First-principles data

When a surface Si atom (bonded to 3 Si, and to Cl of the adsorbate; 0.3 Å below the adsorbate-free surface's top heavy atom) beside reacted SiHCl3 (split into Cl2HSi (on Si) and Cl (on Si)) on bare Si(100) p(2×2) surface with tilted dimers (coverage 0.85 per nm²) is calculated with r²SCAN ΔSCF on r²SCAN+rVV10 geometries (remark: its lab check passed, but had no case like this; other products may be lower), the Si 2p3/2 XPS peak position on a binding-energy scale zeroed at the adsorbate-free surface's vacuum level and calibrated with one measured line is 105.11 eV, the binding energy offset of the silicon 2p3/2 photoemission peak from the substrate's own peak is 0.87 eV, the initial-state term of ΔE<sub>B</sub>(Si 2p3/2) relative to the substrate line is 0.66 eV and the final-state component of the Si 2p3/2 CLS (referenced to the substrate line) is 0.21 eV. When a Si atom (in SiH3; bonded to 3 H, and to 2 Ni and Si of the surface) of reacted SiH4 (split into SiH3 (on Ni and Si) and H (on Si)) on clean NiSi(010) slab (Miller indices referred to the Pnma cell with b shortest) (coverage 0.89 per nm²) is calculated with r²SCAN ΔSCF on r²SCAN+rVV10 geometries (remark: its lab check passed, but had no case like this; the thin slab distorts; the surface is metastable, as it has a lower form; other products may be lower), the BE(Si 2p3/2) relative to the Fermi edge with single-line experimental calibration is 100.14 eV, the binding energy offset of the silicon 2p3/2 photoemission peak from the substrate's own peak is 0.58 eV, the initial-state term of ΔE<sub>B</sub>(Si 2p3/2) relative to the substrate line is 0.16 eV and the final-state component of the Si 2p3/2 CLS (referenced to the substrate line) is 0.42 eV.